Calculated properties

amorphous SiO2 with 4.1 OH/nm², reaction [CHO2]* + MoCl5 → Cl* + [CHO2]MoCl4 at a full inhibitor layer of HCOOH (bound by HCOOH + OH* → CHO2* + H2O; 4.1 per nm²), 1.45 nm² surface unit cell, gas-phase pressure of 10 Pa / transition-state theory on optB88-vdW//r2SCAN+rVV10 (remark: not checked against measurements; an unconfirmed saddle; one patch of a glass that a learned potential made; the slab has a lower form; with estimated vibrations) / Arrhenius activation energy of the reaction from the adsorbed state at 400 °C: 1.16 eV / common logarithm of the forward reaction rate coefficient (per second, from the adsorbed state) at 400 °C: 4.5 / decadic logarithm of the reverse reaction rate constant, k in s⁻¹, at 400 °C: 7.7 / log10 of the reaction probability at 400 °C: -5.8
electron-induced heterolytic cleavage Re(O)H → ReH⁺ + O⁻ in the gas phase / CCSD(T)//ωB97X-D3(BJ) (remark: not checked against measurements; some of this molecule's thresholds have a large triples correction; includes a large, rough spin-orbit shift; a ground state's spin is unsure) / thermodynamic energy threshold E_thr at 0 K: 12.32 eV
amorphous In-Ga-Zn oxide (In:Ga:Zn = 2:2:1), Zn atom (neighbours O at 1.91, 1.93, 1.98 and 2.08 Å; nearest metal Zn at 2.87 Å), defect-free, quenched sample 1 / r2SCAN (remark: not checked against measurements; a learned potential made the glass) / initial-state Zn 1s core-level binding energy shift relative to the Zn average in the defect-free film: 0.21 eV
Si32P4O74 supercell representing PSG with Si/P = 8, reaction Si-O + HF → Si-F + H-O of one molecule with one Si-O bond, for cleavage of one 1.6 Å bond selected for a low transition-state energy, where the attacked Si has 4 O neighbors and the departing O has 2 Si neighbors, with an Si–O–Si angle of 147° / r2SCAN on r2SCAN+rVV10 geometries (remark: the same calculation in r2SCAN+rVV10 missed its lab check on reaction energies; the glass is a bond-switching model; the molecule splits at another bond first) / energy change on reaction, starting from the free gas and the gas-free glass (negative when favoured): 0.11 eV
an isolated pair of neutral He and La atoms, lowest electronic state found, spin-unrestricted / scalar-relativistic r2SCAN / ⟨S²⟩ at 0.1 Å: 1.78 / ⟨S²⟩ at 0.125 Å: 1.27 / ⟨S²⟩ at 0.15 Å: 3.75 / ⟨S²⟩ at 0.2 Å: 3.75 / ⟨S²⟩ at 0.25 Å: 3.75 / ⟨S²⟩ at 0.3 Å: 3.75
gaseous WO2(NMe2), name: (dimethylamido)dioxotungsten / ωB97M-V//ωB97X-D3(BJ) / W 5d contribution to the orbital from which the electron is removed in vertical ionisation: 55 % / W 6s contribution to the orbital from which the electron is removed in vertical ionisation: 29 % / O 2p contribution to the orbital from which the electron is removed in vertical ionisation: 9 % / fraction of the vertically ionized orbital outside the occupied free-atom shells: 4 % / rms radius of the orbital vacated by ionization without geometry relaxation: 1.5 Å
gaseous SiHF2Cl, name: chlorodifluorosilane / r2SCAN-D4//ωB97X-D3(BJ) / adiabatic ionization energy: 12.12 eV
amorphous Al2O3 with 7.2 OH groups/nm², I atom (bonded to Ti; accepting an H bond from O; one of 3 alike) of intact adsorbed TiI4, at a coverage of 0.90/nm² / r2SCAN+rVV10 (remark: one small patch, and a learned potential made the glass; the surface is metastable, as it has a lower form; partly dissociated, with a bond stretched by over 18%; a bond of the surface opens) / I–Ti bond length: 2.64 Å / H···A distance as acceptor A in O–H···A: 2.47 Å / vertical position with respect to the top non-H surface atom prior to adsorption: 1.9 Å